{"compound": "ordered In0.5Al0.5N", "space_group": "#156", "method": "HSEsol", "computed lowest direct band-gap energy E_dir [eV]": 1.901, "expt.": "In0.5Al0.5N (alloy, wurtzite, P63mc): optical gap 2.56 eV (film, sputtered on sapphire, degenerate n-type 10^20-10^21 cm-3, Burstein-Moss shifted)"}
{"compound": "beta-GaInO3", "system": "+3% biaxial strain in the (010) plane", "method": "HSE06@PBE", "computed lowest direct band-gap energy E_dir [eV]": 3.164, "expt.": "unstrained GaInO3 (β-Ga2O3 type, C2/m): band gap 3.3 eV (approximate)"}
{"compound": "ordered W0.5Mo0.5Te2", "space_group": "#164", "system": "-0.75% biaxial strain in the (0001) plane", "method": "HSE06@PBE", "computed lowest direct band-gap energy E_dir [eV]": 1.523}
{"compound": "F3Ga2In2N3", "space_group": "#146", "method": "PBE", "computed lowest direct band-gap energy E_dir [eV]": 0.946}
{"compound": "ordered Bi2S1.5Te1.5", "system": "freestanding sheet", "method": "HSE06@PBE", "computed lowest direct band-gap energy E_dir [eV]": 1.160}
{"compound": "B12PbSi", "space_group": "#123", "method": "LAK", "computed lowest direct band-gap energy E_dir [eV]": 0.627}
{"compound": "Cs2I6Pd", "space_group": "#225", "system": "on the lattice of Rb2PdI6", "method": "B3LYP", "computed lowest direct band-gap energy E_dir [eV]": 0.869}
{"compound": "12R-I2Pb", "method": "r²SCAN+rVV10", "computed lowest direct band-gap energy E_dir [eV]": 2.592, "expt.": "I2Pb (hexagonal, P-3m1): band gap 2.3 eV (300 K, direct)"}